First-principles data

We ran DFT-r2SCAN on VW₄Sn intermetallic in Amm2 and found that its mean W–neighbor distance (8 nearest neighbors) is 2.758 angstrom.
When W₅Al intermetallic in C2/m is calculated with DFT-r2SCAN, the mean W–neighbor distance (8 nearest neighbors) is 2.726 angstrom.